First-principles data

Task: estimate the DFT (LDA) result for rhombohedral Pb2Si3 (space group R-3m, No. 166).
Answer: electronic density of states near the Fermi level (within about 0.2 eV) 0.094 states/eV per atom, Voigt–Reuss–Hill shear modulus 37.41 GPa, Hill-averaged Young's modulus 93.05 GPa, C11 115.8 GPa, C12 38.63 GPa and C13 27.37 GPa

Q: What does DFT (r2SCAN) give for trigonal Hf2Zr2CN3 (space group P3m1, No. 156)?
A: The electronic density of states near the Fermi level (within about 0.2 eV) is 0.244 states/eV per atom.

Q: What does BLYP give for tetragonal MgMoRh2 (space group P4/mmm, No. 123)?
A: The electronic density of states near the Fermi level (within about 0.2 eV) is 0.728 states/eV per atom.

Q: What does DFT (LDA) give for rhombohedral In2B3AsBi4 (space group R3m, No. 160)?
A: The electronic density of states near the Fermi level (within about 0.2 eV) is 0.390 states/eV per atom.

Task: estimate the DFT-PBEsol result for cubic Ti6PdCd (space group Pm-3, No. 200).
Answer: electronic density of states near the Fermi level (within about 0.2 eV) 1.284 states/eV per atom, Voigt–Reuss–Hill shear modulus 51.47 GPa, Hill-averaged Young's modulus 136.8 GPa, C11 227.2 GPa, C12 86.22 GPa and C44 41.62 GPa

Q: What does PBEsol+U give for LaMg6In2 (space group P4/mmm) (on the lattice of SrMg6In2)?
A: The electronic density of states near the Fermi level (within about 0.2 eV) is 0.457 states/eV per atom.

Task: estimate the DFT (r2SCAN) result for monoclinic NbV2Mo3 (space group C2/m, No. 12).
Answer: electronic density of states near the Fermi level (within about 0.2 eV) 0.768 states/eV per atom

Q: What does vdW-DF-cx give for orthorhombic BaPdZn2Sn (space group Imm2, No. 44) (at 2 GPa)?
A: The electronic density of states near the Fermi level (within about 0.2 eV) is 0.410 states/eV per atom.

Q: What does DFT (LDA) give for cubic NbCuCo4 (space group F-43m, No. 216)?
A: The electronic density of states near the Fermi level (within about 0.2 eV) is 1.464 states/eV per atom, the spin polarisation of the electronic states near the Fermi level is -54.47 % and the maximum spin magnetic moment on a single atom is 0.786 μB.

Task: estimate the LAK result for tetragonal Mo2RuRh3Si2 (space group I4mm, No. 107) (-0.8% uniaxial strain along [110]).
Answer: electronic density of states near the Fermi level (within about 0.2 eV) 0.435 states/eV per atom

Q: What does rVV10+SOC give for VHf2S3Se3 (space group P3m1) (on the lattice of VPt2S3Se3)?
A: The electronic density of states near the Fermi level (within about 0.2 eV) is 0.331 states/eV per atom, the maximum spin magnetic moment on a single atom is 1.272 μB and the magnitude of the largest atomic orbital magnetic moment is 0.018 μB.

Q: What does mBEEF give for Ni2AuSn2 (space group P3m1) (at 6 GPa)?
A: The electronic density of states near the Fermi level (within about 0.2 eV) is 0.365 states/eV per atom.

Task: estimate the DFT-PBEsol result for D019 WCo3 (space group P63/mmc).
Answer: electronic density of states near the Fermi level (within about 0.2 eV) 0.757 states/eV per atom, spin polarisation of the electronic states near the Fermi level -1.81 % and maximum spin magnetic moment on a single atom 0.308 μB

Q: What does AM05 give for tetragonal ZrRuIr6 (space group P4/mmm, No. 123)?
A: The electronic density of states near the Fermi level (within about 0.2 eV) is 0.789 states/eV per atom.

Q: What does DFT (r2SCAN) give for trigonal CrNbWN3 (space group P3m1, No. 156) (remark: not the ground state; doubtful)?
A: The electronic density of states near the Fermi level (within about 0.2 eV) is 0.618 states/eV per atom.

Task: estimate the DFT (r2SCAN) result for tetragonal ScZrCoZn (space group P4mm, No. 99).
Answer: electronic density of states near the Fermi level (within about 0.2 eV) 0.617 states/eV per atom, ⟨v_F⟩ 3.056 10⁵ m/s, spin polarisation of the electronic states near the Fermi level 1.81 % and maximum spin magnetic moment on a single atom 1.477 μB